Simulation summary

Calculations on a Zn atom (neighbours O at 2.02, 2.06, 2.08 and 2.18 Å; H at 1.69 Å; nearest metal In at 3.21 Å; 1.69 Å from the defect) at an O vacancy holding one H (charge -1; as H on metal; the missing O was bonded to 1 In, 1 Ga and 1 Zn; nearest metals In at 1.8 Å, Zn at 2.1 Å, Ga at 2.3 Å, In at 3.2 Å and In at 3.3 Å) in amorphous In-Ga-Zn oxide (In:Ga:Zn = 2:3:1) with HSE06 on r2SCAN geometries (remark: such values missed their lab check; a learned potential made the glass; it may ionize in a larger cell; metals trap two of the electrons, and in HSE06 such forms are almost never as stable as charge +1; includes a lasting rearrangement of the glass; the sign means little, as η is near 1) yield a ⁶⁷Zn quadrupole coupling C_Q (eQV_zz/h) of 18.1 MHz and an EFG asymmetry parameter η of 0.99.

With LAK on r2SCAN geometries, we obtain for a Zn atom (bonded to 4 O at 1.95 to 2.03 Å) in amorphous ternary oxide containing indium and zinc in a mole ratio of 1 to 3 (pristine, quenched model 5) (remark: such values missed their lab check; a learned potential made the glass; the sign means little, as η is near 1) a ⁶⁷Zn quadrupole coupling C_Q (eQV_zz/h) of 13.8 MHz.

With LAK on r2SCAN geometries, we obtain for a Zn atom (neighbours O at 2.00, 2.01, 2.13 and 2.32 Å; H at 1.74 Å; nearest metal In at 3.11 Å; 1.74 Å from the defect) at an O vacancy with one H 3.3 Å away (charge -1; as H on metal; the missing O was bonded to 3 In and 1 Zn; the metals nearest to the vacant site are In at 1.8 Å, In at 1.9 Å, In at 2.0 Å, In at 3.4 Å and In at 3.5 Å) in amorphous ternary oxide containing indium and zinc in a mole ratio of 2 to 1 (remark: such values missed their lab check; a learned potential made the glass; metals trap two of the electrons, and in HSE06 such forms are almost never as stable as charge +1) a ⁶⁷Zn quadrupole coupling C_Q (eQV_zz/h) of 12.3 MHz and an EFG asymmetry parameter η of 0.56.

With HSE06 on r2SCAN geometries, we obtain for a Zn atom (bonded to 5 O; 2.87 Å from the defect) at an O vacancy (charge +2; the missing O was bonded to 3 In; nearest metals In at 2.2 Å, In at 2.4 Å, In at 2.7 Å, Zn at 2.9 Å and In at 3.4 Å) in amorphous ternary oxide containing indium and zinc in a mole ratio of 5 to 1 (remark: such values missed their lab check; a learned potential made the glass) a ⁶⁷Zn quadrupole coupling C_Q (eQV_zz/h) of 12.8 MHz.

With HSE06 on r2SCAN geometries, we obtain for a Zn atom (bonded to 4 O; 3.91 Å from the defect) at interstitial H (charge -1; as a hydroxyl; nearest metals Zn at 2.4 Å, Zn at 2.5 Å, Zn at 2.6 Å, Zn at 2.6 Å and Ga at 3.2 Å) in amorphous ternary oxide containing gallium and zinc in a mole ratio of 1 to 2 (remark: such values missed their lab check; a learned potential made the glass; metals trap two of the electrons, and in HSE06 such forms are almost never as stable as charge +1; includes a lasting rearrangement of the glass) a ⁶⁷Zn quadrupole coupling C_Q (eQV_zz/h) of 25.6 MHz.

With r2SCAN with semicore states, we obtain for a Zn atom (bonded to 5 O at 1.95 to 2.24 Å) in amorphous In-Ga-Zn oxide (In:Ga:Zn = 5:1:6) (defect-free, quenched sample 5) (remark: such values missed their lab check; a learned potential made the glass; the sign means little, as η is near 1) a ⁶⁷Zn quadrupole coupling C_Q (eQV_zz/h) of 25.6 MHz.

With LAK on r2SCAN geometries, we obtain for a Zn atom (bonded to 5 O; to 4 O without the defect; 3.87 Å from the defect) at an O vacancy holding two H (charge 0; as two H on metals; the missing O was bonded to 2 Ga and 1 Zn; nearest metals Ga at 1.8 Å, Zn at 2.0 Å, Zn at 3.0 Å, Zn at 3.1 Å and Ga at 3.2 Å) in amorphous ternary oxide containing gallium and zinc in a mole ratio of 1 to 1 (remark: such values missed their lab check; a learned potential made the glass; includes a lasting rearrangement of the glass) a ⁶⁷Zn quadrupole coupling C_Q (eQV_zz/h) of 29.5 MHz.

With HSE06 on r2SCAN geometries, we obtain for a Zn atom (bonded to 5 O; 3.32 Å from the defect) at two interstitial H from a split H2 (charge 0; as one H on metal and a hydroxyl; the metals nearest to either H are Zn at 1.7 Å, Zn at 1.8 Å, Zn at 2.2 Å, In at 2.6 Å and In at 2.8 Å) in amorphous indium gallium zinc oxide with an atomic ratio of In:Ga:Zn = 2:1:3 (remark: such values missed their lab check; a learned potential made the glass) a ⁶⁷Zn quadrupole coupling C_Q (eQV_zz/h) of -20.0 MHz.